Simulation summary

Calculations on HfVS4 (P2/m, No. 10) with HISS yield a net magnetic moment μ of 0.17 Bohr magnetons per atom.